First-principles data

Q: What does r2SCAN give for YPdAg [I4mm]?
A: The ε2^inter(0.5 eV) is 13, the ε2^inter(0.75 eV) is 23, the ε2^inter(1 eV) is 34, the ε2^inter(1.25 eV) is 38, the ε2^inter(1.5 eV) is 16 and the ε2^inter(2 eV) is 5.7.